Calculated properties

At the PBE+D3(BJ) level, Ga₃In₃Se₅Te in Cm shows a formation energy from the elements of -0.5 eV atom⁻¹.

According to MACE-MPA-0 (machine-learned potential), a neutral Ge vacancy (site 1 of 2) in SiGe in P63mc (32-atom cell, Ge-rich) has an E_form of 2.2 eV.

According to vdW-DF-cx, a V_Al⁰ center (site 2 of 3) in AlGaP₂ in P3m1 (simulation box of 36 atoms) (remark: doubtful) has a net μ_spin per cell of 0.122 μ_B and a highest spin moment of any atom of 0.049 μ_B.

At the MACE-MPA-0+D3(BJ) (machine-learned potential) level, AsIn₅P₂Sb₂ in R3m shows a formation energy from the elements of -0.1 eV atom⁻¹.

According to MACE-MPA-0 (machine-learned potential), a (010) slab of C₃Ge₂Sn in Imm2 (slab thickness 10.0 Å, H-passivated) has an E_surf with the bulk solid and H₂ molecules as reference states of -0.646 J/m2.

At the PBE level, CaCd3 in Pm-3m (remark: doubtful) shows a mean density of states in a window of roughly ±0.4 eV centred on EF of 0.513 states/eV per atom.

At the HSE06 level, the (110) surface of SnGe in F-43m (10.8 Å film, hydrogen-capped) shows an electron affinity (EA) of 3.6 eV.

At the PBE level, W2Mo3 in C2/m shows a mean density of states in a window of roughly ±0.2 eV centred on EF of 0.547 states/eV per atom.

According to PBEsol, a (110) slab of BCa₃N₃ in P4/mmm (slab thickness = 5.0 Å) has an electron affinity (EA) of 2.0 eV.

As measured, PbS (Fm-3m) has an electron affinity of 4.6 eV (300 K). According to PBEsol, a (001) slab of galena (lead(II) sulfide) in Fm3̄m (slab thickness = 11.8 Å) has an electron affinity (EA) of 3.3 eV.

According to PBEsol, a V_F⁰ center in sellaite (magnesium fluoride) (Mg-rich environment, 24 atoms per supercell) (remark: doubtful) has an E_form of 1.5 eV.

At the PBE level, a (112̄0) slab of rhombohedral lithium niobate in R3c (slab thickness = 10.4 Å) shows a γ_surf of 0.9 J/m2.

According to PBE+D3(BJ), a 2D form of S₃Sb₄Te₃ in Cm (1 ML) (remark: doubtful) has an electron affinity (EA) of 4.2 eV.

According to WC, a (0001) slab of Co₂Mn in P3̄m1 (slab thickness = 6.0 Å) (remark: doubtful: it includes the strain energy of another functional's geometry) has a γ_surf of 2.5 J/m2.

According to LAK, a (110) slab of B3 aluminum antimonide (slab thickness = 17.6 Å) (remark: doubtful: it includes the strain energy of another functional's geometry) has a γ_surf of 0.7 J/m2.

According to PBE, barium tellurate in I4₁/a (remark: doubtful: it includes the strain energy of another functional's geometry) has a formation energy from the elements of -1.5 eV atom⁻¹.

At the PBE level, an Y_Ga⁰ center in GaN₄Sc₂Y in R3m (32-atom host supercell, chemical potentials taken from the elemental phases) shows an E_form of -2.6 eV.

According to PBEsol, P substituting for Sn (site 2 of 6) in Sn6C5Ge in P3m1 (1 in 18) (remark: doubtful: the cell isn't fully relaxed) has a substitutional energy of -1.2 eV.

According to PBEsol, a (110) slab of GaNi₂Zn in P4/mmm (slab thickness = 10.1 Å) has a work function of 4.8 eV.

At the r2SCAN level, a (001) slab of vaesite (nickel disulfide) (slab thickness = 8.3 Å) (remark: doubtful: it includes the strain energy of another functional's geometry) shows a γ_surf of 0.2 J/m2.

According to MACE-MPA-0 (machine-learned potential), a Sb_Te center (site 5 of 5) in Cd₄Te₅Zn in Cm (1 of 15 replaced) has a substitutional energy of 1.1 eV.

According to LAK, a (010) slab of O₄SiSn in Pc (slab thickness = 5.3 Å) has a VBM depth below vacuum of 8.7 eV.

At the LDA level, a (112̄0) slab of HgN₂Sn in P3m1 (slab thickness = 3.5 Å) (remark: doubtful) shows a work function of 5.3 eV.

According to PBEsol, CsCl-type CdSm has a mean density of states in a window of roughly ±0.2 eV centred on EF of 4.360 states/eV per atom, a mean Fermi speed of 0.839 10⁵ m/s, a near-EF spin polarization of 87.25 % and a highest spin moment of any atom of 5.506 μ_B.

At the SevenNet-l3i5 (machine-learned potential) level, a (112̄0) slab of C₂MoTa in P6̄m2 (slab thickness = 8.8 Å) shows a γ_surf of 2.8 J/m2.

At the PBE level, a (101) slab of ThCr2Si2-type Co₂LaP₂ (slab thickness = 10.6 Å) shows a magnetic moment of 0.0 μB/atom.

According to MACE-MPA-0 (machine-learned potential), a V_O⁰ center (site 4 of 8) in AlGa₃GeO₈ in Cm (26-atom host supercell, chemical potentials taken from the elemental phases) has an E_form of 4.5 eV.

At the LDA level, a (001) film of Nb (about 10 Å thick, with Ta for the outermost Nb) shows a mean density of states in a window of roughly ±0.2 eV centred on EF of 0.896 states/eV per atom.

At the PBE level, Cd substituting for Pd in PdAu in P4/nmm (1 in 16) (remark: doubtful) shows a mean density of states in a window of roughly ±0.4 eV centred on EF of 0.668 states/eV per atom.

According to GLLB-SC, a 2D form of ClF₄Ge₄N in Cm (1 ML) has a computed bandgap of 5.3 eV.

At the HSE06 level, a 2D form of HfS₄V in C2/m (thickness of 2 layers) shows a highest spin moment of any atom of 1.004 μ_B.

According to revPBE, a neutral P vacancy (3-fold site) in MoNiP in P-62m (27-atom cell, from the pure elements) (remark: doubtful: it includes the strain energy of another functional's geometry) has an E_form of 2.4 eV.